Simulation summary

Task: estimate the DFT-PBE result for the (103) surface of Zr2PdH2 [I4/mmm].
Answer: surface formation energy 1.43 J m-2

Task: estimate the r2SCAN+rVV10 result for the (20$\bar{2}$1) surface of NiAs-type NiSb (non-spin-polarized).
Answer: surface formation energy 1.14 J m-2

Task: estimate the DFT-r2SCAN result for the (10$\bar{1}$0) surface of hexagonal AgCuO$_2$ [P6$_3$/mmc].
Answer: surface formation energy 0.83 J m-2

Task: estimate the r2SCAN+rVV10 result for the (110) surface of Pb2TeO5 [C2/c].
Answer: surface formation energy 0.63 J m-2

Task: estimate the DFT-r2SCAN result for the (001) surface of orthorhombic SrSnO3 [Pnma].
Answer: surface formation energy 1.33 J m-2

Task: estimate the DFT-PBE result for the (311) surface of CaF2-type NiSi$_2$ (non-spin-polarized).
Answer: surface formation energy 1.25 J m-2

Task: estimate the r2SCAN+rVV10 result for the (100) surface of LaNi2Si2 [I4/mmm] (no spin).
Answer: surface formation energy 1.68 J m-2

Q: What does r2SCAN+rVV10 give for the (105) surface of tetragonal Cs$_2$YbI$_2$Br$_2$ [I4/mmm] (remark: may be polar)?
A: The surface formation energy is 0.26 J m-2.

Task: estimate the r2SCAN+rVV10 result for the (001) surface of perovskite SrHfS$_3$.
Answer: surface formation energy 0.83 J m-2

Q: What does DFT-r2SCAN give for the (0001) surface of trigonal Gd$_2$ScC$_2$I [P$\bar{3}$m1] (alt. termination) (remark: may be polar)?
A: The surface formation energy is 0.97 J m-2.

Task: estimate the r2SCAN+rVV10 result for the (0001) surface of trigonal Ra$_2$RuH$_6$ [P$\bar{3}$m1].
Answer: surface formation energy 0.28 J m-2

Q: What does r2SCAN+rVV10 give for the (10-10) surface of BiTeCl [P63mc]?
A: The surface formation energy is 0.48 J m-2.

Q: What does r2SCAN+D4 give for the (0001) surface of BN [P-6m2] (another cut)?
A: The surface formation energy is 3.08 J m-2.

Q: What does DFT-r2SCAN give for the (001) surface of tetragonal BaRu$_2$SiAs [I4mm]?
A: The surface formation energy is 0.80 J m-2.

Q: What does DFT-r2SCAN give for the (21$\bar{3}$1) surface of hexagonal LaNiAl [P$\bar{6}$2m] (non-spin-polarized)?
A: The surface formation energy is 1.16 J m-2.

Task: estimate the r2SCAN+rVV10 result for the (001) surface of ScPdSb [P4/nmm].
Answer: surface formation energy 0.84 J m-2